Calculated properties

## In in place of one Mo atom 0.7 Å below the stepped Mo(321) surface
BEEF-vdW on rescaled rev-vdW-DF2 geometries results
remark: the same calculation in rev-vdW-DF2 missed its lab check on pure metals; run without spin, though it may be magnetic
reaction energy of In-for-Mo substitution by InH3 gas, with 3/2 H2(g) and solid Mo as by-products: -2.94 eV
segregation energy relative to the equivalent site 4.0 Å below the surface (negative if this site is favored): -2.02 eV

## low-density non-crystalline InGaZnO4 (mass density 5.24 g/cm³), O atom (bonded to 2 In, 1 Ga and 1 Zn; 3.66 Å from the defect) at an O vacancy (charge +2; the missing O was bonded to 2 In and 1 Ga; nearest metals In at 2.4 Å, Ga at 2.5 Å, In at 2.6 Å, Ga at 3.2 Å and In at 3.4 Å)
DFT-r2SCAN results
remark: not checked against measurements; a learned potential made the glass; without the cell's charged background, about 0.2 eV higher per unit of positive charge; with the core hole its sign may differ
O 1s binding energy shift without final-state effects, relative to the O average in the defect-free film: 0.51 eV
ΔE_B(O 1s, initial state) with respect to the same site in the defect-free cell: -0.01 eV

## enol-Hacac/Rh(111) (clean surface), adsorbed without dissociation, 1.01/nm²
vdW-DF2 results
remark: the same calculation in r2SCAN+rVV10 missed its lab check
adsorption energy (negative if bound): -0.53 eV

## gas-phase O⁺ formation via e⁻ + CO → C + O⁺ + 2e⁻
B2GP-PLYP-D3(BJ)//ωB97X-D3(BJ) results
remark: not checked against measurements
thermochemical threshold at 0 K: 24.59 eV